Q: What does PBEsol give for RuCoAl₂ [P4/mmm] (-2.4% biaxial strain in the (001) plane) (remark: without LO-TO splitting)?
A: The highest optical phonon frequency at Γ is 388 cm⁻¹.

Task: estimate the GFN1-xTB (tight binding) result for Si₅CGe₄ [Imm2] (+1.5% biaxial strain in the (001) plane) (remark: without LO-TO splitting).
Answer: highest optical phonon frequency at Γ 599 cm⁻¹

Task: estimate the LDA result for a sheet of C (-1.2% biaxial strain in its plane) (remark: without LO-TO splitting).
Answer: highest optical phonon frequency at Γ 1698 cm⁻¹

Task: estimate the PET-OMat-S (machine-learned potential) result for fluorite-type purple plague (-1.6% uniaxial strain along [001]) (remark: without LO-TO splitting).
Answer: highest optical phonon frequency at Γ 243 cm⁻¹

Q: What does MACE-MPA-0+D3(BJ) (machine-learned potential) give for Mg₃CdZn₂Te₆ [P3m1] (remark: without LO-TO splitting)?
A: The highest optical phonon frequency at Γ is 271 cm⁻¹.

Task: estimate the MACE-MPA-0 (machine-learned potential) result for Ni₄PdCuSn₂ [R3̄m] (remark: without LO-TO splitting).
Answer: highest optical phonon frequency at Γ 202 cm⁻¹

Task: estimate the SevenNet-l3i5 (machine-learned potential) result for AlGaO₃ [R32] (remark: without LO-TO splitting).
Answer: highest optical phonon frequency at Γ 685 cm⁻¹

Q: What does PBEsol give for anatase-type SnO2 [I41/amd] (-1% uniaxial strain along [110]) (remark: without LO-TO splitting)?
A: The highest optical phonon frequency at Γ is 730 cm⁻¹.
Measurements on unstrained SnO2 (rutile, P42/mnm) find a highest zone-centre phonon of 777 cm⁻¹ (single crystal, B2g mode).